Crystal  Case  Theory  Result
reactant-side complex (gas-phase oxidative addition, Ru(CH2CHCHCH2)(CO)2 + HBr → RuH(CH2CHCHCH2)Br(CO)2)  singlet  ωB97X-D3(BJ)  entropy minus the summed entropies of the isolated reactants, all at 1 bar and 298 K -136.6 J/(mol K); Hirshfeld charge of the first reactant fragment -0.18 e
product complex of the gas-phase ligand exchange Ir(hfac)(CO)2 + Zn(C2H5)2 → Ir(C2H5)(CO)2 + Zn(C2H5)(hfac)  singlet; hfac: hexafluoroacetylacetonate  ωB97X-D3(BJ)  entropy minus the summed entropies of the isolated reactants, all at 1 bar and 298 K -185.8 J/(mol K); d(Ir–Zn) of the additional bond between the reactants 2.47 angstrom; Mayer bond index of the additional Ir–Zn bond joining the two reactants 0.56; Hirshfeld charge of the first reactant fragment -0.09 e
prereactive complex in the gas-phase abstraction reaction of H atoms with Ti(CH3)Cl3 forming Ti(CH2)Cl3 and H2  doublet  ωB97X-D3(BJ)  entropy minus the summed entropies of the isolated reactants, all at 1 bar and 298 K -56.3 J/(mol K); Hirshfeld charge of the first reactant fragment -0.02 e; net unpaired spin population on the atoms from the first reactant 0.03
pre-reactive complex for the protonolysis reaction InF2I + HI → InFI2 + HF in the gas phase  singlet  ωB97X-D3(BJ)  entropy minus the summed entropies of the isolated reactants, all at 1 bar and 298 K -116.5 J/(mol K); Hirshfeld charge of the first reactant fragment -0.30 e
reactant-side complex (gas-phase oxidative addition, Pt(CH3)2 + SiHCl3 → PtH(SiCl3)(CH3)2)  singlet  ωB97X-D3(BJ)  entropy minus the summed entropies of the isolated reactants, all at 1 bar and 298 K -162.3 J/(mol K); d(Pt–Cl) of the additional bond between the reactants 2.56 angstrom; Mayer bond index of the additional Pt–Cl bond joining the two reactants 0.23; Hirshfeld charge of the first reactant fragment 0.01 e
product complex of the gas-phase ligand exchange Cu(iPr-amd) + SiCl4 → CuCl + SiCl3N(C(CH3)(NCH(CH3)2))(CH(CH3)2)  singlet; iPr-amd: N,N'-diisopropylacetamidinate  ωB97X-D3(BJ)  entropy minus the summed entropies of the isolated reactants, all at 1 bar and 298 K -175.1 J/(mol K); Hirshfeld charge of the first reactant fragment 0.36 e